We ran r²SCAN on the recoil ejection of H from the surface of dimerized Si(100) (2×1) with a single H chemisorbed on every dimer atom (kick 25° from the outward normal at a random open azimuth to the H atom, which has 1 H-Si bond to the surface and is outermost, 1.18 nm² cell at 0 K) (remark: Bader's method divides the host's own bonds unreliably) and found that its mean Bader charge on the bonded Si neighbors before the kick is 0.60 e.